First-principles data

compound & symmetry & case & functional & remark & result \\
\hline
AuCu2In & I-4m2 & neutral Au vacancy, 36-atom cell & r²SCAN+SOC & - & average DOS within approximately ±0.4 eV of the Fermi level 0.296 states/eV per atom \\
Mg$_{3}$ZnGe$_{2}$O$_{8}$ & R$\bar{3}$m, No. 166 & - & GW (G0W0 from HSE06) & - & theoretical VBM–CBM gap 5.54 eV \\
K4LiCuAsSb & Cm & - & PBEsol+D3 & - & CBM effective mass 0.24 m_0 \\
Y$_{6}$RhZn$_{5}$ & Cmmm, No. 65 & (010) surface, 7.4 Å film & GGA-PBEsol & - & surface energy σ 1.24 J m-2 \\
TaNbN$_{2}$ & P$\bar{6}$m2, No. 187 & - & MACE-MPA-0 (machine-learned potential) & - & volume per atom 10.9 Å³ per atom \\
Nb$_{5}$Se$_{4}$ & I4/m, No. 87 & - & GGA-PBEsol & - & volume per atom 18.4 Å³ per atom \\
Hf$_{3}$ZrRh$_{2}$ & P4mm, No. 99 & Ta at the Hf position (TaHf) (next to 5 Hf, 4 Rh and 4 Zr), 1 in 12 & GGA-PBEsol & - & substitution energy 0.45 eV \\
Pd$_{3}$Au$_{2}$In$_{3}$ & P6$_{3}$/mcm, No. 193 & Pt at the Au position (PtAu), 1 in 8 & GGA-PBEsol & - & substitution energy -0.04 eV \\
RuAgCu$_{2}$ & - & (11$\bar{2}$0)-oriented film, about 8 Å thick & r2SCAN meta-GGA & - & average DOS within approximately ±0.2 eV of the Fermi level 0.577 states/eV per atom; spin polarization P close to the Fermi level -3.01 % \\
Sc₂C (discandium carbide) & P-3m1, no. 164 & Na at the Sc position, 1 out of 18 & GGA-PBEsol & - & average DOS within approximately ±0.4 eV of the Fermi level 0.772 states/eV per atom \\
TaMo$_{2}$ & P4/mmm, No. 123 & neutral vacant Mo site (VMo) (next to 10 Mo and 4 Ta), 24-atom cell & MS-B86bl & - & average DOS within approximately ±0.4 eV of the Fermi level 0.677 states/eV per atom \\
FeNiB$_{2}$ & P2$_{1}$/m, No. 11 & (010) surface, 4.5 Å film & r2SCAN meta-GGA & - & average DOS within approximately ±0.2 eV of the Fermi level 0.432 states/eV per atom; spin polarization P close to the Fermi level 10.73 %; largest local magnetic moment (spin contribution) 2.170 Bohr magnetons \\
BeZn3S4 & I-42m & (100) surface, 13.1 Å film & r2SCAN meta-GGA & - & electron affinity 4.91 eV \\
InRhF$_{6}$ & C2/m, No. 12 & - & HSE06+D3 & - & volume per atom 13.6 Å³ per atom \\
Pb4CdS3Se2 & R3m & - & r2SCAN meta-GGA & - & volume per atom 26.4 Å³ per atom \\
HfS$_{2}$ & Fd$\bar{3}$m, No. 227 & (001) surface, 12.8 Å film & DFT-LDA & doubtful: it includes the strain energy of another functional's geometry & surface energy σ 0.68 J m-2 \\
SnSi$_{3}$CGe$_{3}$ & Pmm2, No. 25 & neutral vacant Ge site (VGe) (next to 2 Si and 2 Sn), 32-atom cell, from the pure elements & HSE06 hybrid DFT & doubtful: it includes the strain energy of another functional's geometry & formation enthalpy 0.57 eV \\
CrMn$_{2}$Co & P4/mmm, No. 123 & (110) surface, 6.0 Å film & r2SCAN meta-GGA & doubtful: it includes the strain energy of another functional's geometry & surface energy σ 2.43 J m-2 \\
V$_{2}$Al & I4/mmm, No. 139 & neutral vanadium on the Al site, 27-atom cell & HSE06 hybrid DFT & - & average DOS within approximately ±0.4 eV of the Fermi level 0.617 states/eV per atom \\
MgIrCuAl & F-43m & Ru substituting for Ir, 1 in 8 & HSE06 hybrid DFT & doubtful & average DOS within approximately ±0.4 eV of the Fermi level 0.284 states/eV per atom \\
Gd$_{3}$CuO$_{6}$ & P$\bar{1}$, No. 2 & - & r2SCAN meta-GGA & - & net spin moment 2.10 μB per atom \\
B$_{3}$As$_{2}$Sb & I$\bar{4}$m2, No. 119 & Ge at the As position (GeAs), 1 in 10 & r2SCAN meta-GGA & - & unit-cell edge length a 3.493 Å; c-axis length 14.88 Å; mean distance between the dopant and its 4 nearest neighbours 2.109 Å; ΔV$_{atom}$/V$_{atom}$ -0.044 % \\
TiAl & Pmma & - & mBEEF & - & average DOS within approximately ±0.2 eV of the Fermi level 1.010 states/eV per atom \\
Mg$_{2}$MnBr$_{6}$ & P$\bar{3}$1m, No. 162 & - & SCAN+rVV10 & - & volume per atom 26.6 Å³ per atom \\